Au2 Cl3 Cs2 I3 in Fmm2, -2.4% [001] uniaxial strain by PBE => hole effective mass (harmonic mean over directions) 0.229 mₑ, axial stress under uniaxial loading (tensile positive) -0.378 GPa
Ge1 Hf1 O4 in Pmmm, 5 GPa by GLLB-SC => hole effective mass (harmonic mean over directions) 2.172 mₑ
O9 Pb3 Ti2 Zr1 in Pmm2, ε_biax = +1.5% in the (100) plane by LDA (remark: doubtful) => hole effective mass (harmonic mean over directions) 0.487 mₑ
B1 N1 in P-6m2, ε_biax = -1% in the (0001) plane by GFN1-xTB (tight binding) (remark: doubtful) => hole effective mass (harmonic mean over directions) 1.813 mₑ
In4 N5 Y1 in I4/m by PBE => hole effective mass (harmonic mean over directions) 0.583 mₑ, modulus of rigidity (Hill average) 91.30 GPa, E_VRH 229.0 GPa, elastic stiffness coefficient c11 271.9 GPa, elastic stiffness coefficient c12 102.0 GPa
Ba3 O9 Sr1 Ta2 in P63/mmc, ε_biax = -0.8% in the (10-10) plane by r2SCAN => hole effective mass (harmonic mean over directions) 2.613 mₑ
Al2 Ge1 O7 Si1 in Cm, ε_biax = +1% in the (001) plane by PBE (remark: doubtful) => hole effective mass (harmonic mean over directions) 2.822 mₑ
ordered Sc0.6Ga0.4N in C2/m, ε_biax = -1.5% in the (001) plane by PBEsol => hole effective mass (harmonic mean over directions) 0.476 mₑ, elastic strain energy 6.838 meV per atom, average in-plane stress (tensile positive) -6.888 GPa
Cu8 O2 S1 Se1 in F-43m, ε_biax = -3% in the (001) plane by PBEsol => hole effective mass (harmonic mean over directions) 0.371 mₑ, elastic strain energy 1.790 meV per atom, average in-plane stress (tensile positive) -0.497 GPa
Al1 Ga1 O6 Sc2 in R3 by r2SCAN => hole effective mass (harmonic mean over directions) 1.613 mₑ
Al1 Ga5 N6 in R3 by LDA => hole effective mass (harmonic mean over directions) 0.480 mₑ
ordered Ga0.5Al0.5P in Pmc21 by PBE+SOC => hole effective mass (harmonic mean over directions) 0.386 mₑ
ordered Al1.5Ga0.5O3 in Cm, ε_biax = -4.5% in the (010) plane by PBEsol (remark: doubtful) => hole effective mass (harmonic mean over directions) 4.451 mₑ
Mg1 O6 Sn5 in P4mm by rSCAN => hole effective mass (harmonic mean over directions) 1.198 mₑ
K4 O5 Te1 in P-1 by PBEsol (remark: doubtful) => hole effective mass (harmonic mean over directions) 4.629 mₑ
pyrite-type MgTe2, ε_biax = +3% in the (111) plane by PBEsol (remark: doubtful) => hole effective mass (harmonic mean over directions) 0.510 mₑ
I1 Mg2 P1 in P3m1 by PBE+D3(BJ) (remark: doubtful) => hole effective mass (harmonic mean over directions) 0.475 mₑ
Ca1 O6 Pb1 Zr2 in Cmmm by WC => hole effective mass (harmonic mean over directions) 0.519 mₑ
Mg1 O5 Si1 Sn1 in Amm2, +0.8% [001] uniaxial strain by r2SCAN (remark: doubtful) => hole effective mass (harmonic mean over directions) 2.733 mₑ
Br3 Cs2 I3 Pb2 in Cmmm, ε_biax = +1.5% in the (010) plane by PBEsol => hole effective mass (harmonic mean over directions) 0.161 mₑ, elastic strain energy 2.938 meV per atom, average in-plane stress (tensile positive) 0.672 GPa
ZnSe in R3m, +1.5% biaxial strain in the (0001) plane, other dimensions held by PBE+D4 => hole effective mass (harmonic mean over directions) 0.242 mₑ [experiment: unstrained ZnSe (zincblende, F-43m): hole mass = 0.6 m_e (300 K)]
Al6 Ga1 N7 in R3m, ε_biax = +3% in the (0001) plane by LDA => hole effective mass (harmonic mean over directions) 0.954 mₑ
Hf1 O6 Sr2 Zr1 in P4mm by LDA (remark: doubtful) => hole effective mass (harmonic mean over directions) 1.341 mₑ
ordered W0.75Mo0.25Te2 in Pmm2 by PBE (remark: doubtful) => hole effective mass (harmonic mean over directions) 0.538 mₑ
Hf2 O9 Pb3 Sn1 in Cm by SCAN (remark: doubtful) => hole effective mass (harmonic mean over directions) 0.909 mₑ
GaAl5As6 in Pmm2, +1.5% biaxial strain in the (001) plane by PBE+D4 => hole effective mass (harmonic mean over directions) 0.185 mₑ
Al2 Ga1 N4 Sc1 in Pm, ε_biax = +4.5% in the (010) plane by r2SCAN (remark: doubtful) => hole effective mass (harmonic mean over directions) 1.259 mₑ
S1 Se1 Sn1 in Cm, ε_biax = -2% in the (001) plane by r²SCAN+D3(BJ) => hole effective mass (harmonic mean over directions) 0.436 mₑ, elastic strain energy 5.192 meV per atom, average in-plane stress (tensile positive) -1.709 GPa
Al2 Ga1 O6 Sc1 in R3, +0.5% [0001] uniaxial strain by PBEsol (remark: doubtful) => hole effective mass (harmonic mean over directions) 2.295 mₑ
Al1 B2 Ga1 N4 in Pmm2 by rev-vdW-DF2 (remark: doubtful) => hole effective mass (harmonic mean over directions) 1.164 mₑ
ordered SnS1.25Se0.75 in P3m1, +3% biaxial strain parallel to (0001), zero out-of-plane strain by GLLB-SC => hole effective mass (harmonic mean over directions) 0.715 mₑ
Mo1 Se1 Te1, ultrathin sheet, uniaxial strain ε_yy = +1.5%, y in-plane and ⊥ shortest lattice vector by PBE => hole effective mass (harmonic mean over directions) 0.805 mₑ, elastic strain energy 1.991 meV per atom, in-plane uniaxial stress (+ tensile, − compressive) 1.301 N/m